Computed values

Crystal & Symmetry & System & Functional & Remark & Result \\
\hline
MgCo5Ga4 & P4/mmm & (101) surface, 11.2 Å film & r2SCAN & doubtful & surface energy γ 1.85 J/m^2 \\
cubic Laves phase NbCo2 & - & La dopant on a Nb site, 1 in 8 & PBEsol+DMFT & - & largest screened d-shell local moment in the paramagnetic phase 0.249 μ_B; maximum instantaneous local moment of a d shell 1.761 μ_B \\
SnHgS2 & P-1 & (100) surface, 7.5 Å film & PBEsol & - & DOS near EF (about ±0.2 eV) 0.268 states/eV per atom \\
hexagonal tungsten trioxide & P6/mmm, No. 191 & Ag dopant on a W site, 16.7% Ag & LDA & doubtful: the moment doesn't fit the electron count, so bands are partly filled on this k-mesh & net spin magnetization integrated over the cell 0.630 μ_B; largest single-site spin moment (m_max) 0.040 μ_B \\
palladium bismuth manganese oxide (Pd3Bi2MnO8) & P-1, No. 2 & Cd dopant on a Bi site, 1 in 4 & HSE12s & - & net spin magnetization integrated over the cell 5 μ_B; largest single-site spin moment (m_max) 2.938 μ_B \\
In5NP4 & R3m & (11-20) surface, 4.0 Å film & r2SCAN+D3(BJ)-ATM & - & surface energy γ 0.60 J/m^2 \\
Rb2K2ZnP2 & R3m & - & WC & doubtful: it includes the strain energy of another functional's geometry & formation energy -0.38 eV atom⁻¹ \\
NiSiO3 (nickel metasilicate) & C2/c, No. 15 & neutral Ni-site vacancy (4-fold site), 40-atom cell & r2SCAN+rVV10 & - & net spin magnetization integrated over the cell 16 μ_B; largest single-site spin moment (m_max) 1.961 μ_B \\
Pt16GaCu15 intermetallic & R-3m, No. 166 & - & r2SCAN-L & - & DOS near EF (about ±0.4 eV) 0.495 states/eV per atom \\
Ag3SiTe4 & I-42m, No. 121 & - & TM & - & DOS near EF (about ±0.2 eV) 0.666 states/eV per atom \\
Fr3HBrF & C2/m & - & r2SCAN & doubtful: the cell and its end members may not have kept one structure & energy of mixing ΔE_mix (reference states: Fr3HF2 and Fr3HBr2, both in space group P-3m1) 51.72 meV per atom \\
RuRhCoAl intermetallic & P3m1, No. 156 & (11-20) face, 8.2 Å film & HISS & doubtful: it includes the strain energy of another functional's geometry & surface energy γ 2.06 J/m^2 \\